DFT results

Crystal, Symmetry, Method, Computed band gap [eV]
C10H8As3O6Ta, C2, HSE12, 2.71